MgAg6Bi [No. 187], point defect Au_Ag (site 2 of 2), 1 in every 18 substituted / r2SCAN-L (remark: doubtful: it includes the strain energy of another functional's geometry) / substitution energy -0.3 eV
Ba3Au3In6Si2Ge [Fmm2] / PET-OMat-S (machine-learned potential) / shear modulus (Hill average) 24.75 GPa / Young's modulus (Hill average) 63.61 GPa / highest zone-centre vibration of the computed cell 266.4 cm⁻¹ / energy of mixing from BaAuIn2Ge and BaAuIn2Si in the I4mm structure 0.414 meV/atom / Poisson's ratio (Hill average) 0.285 / longitudinal speed of sound in a polycrystal 3.273 km/s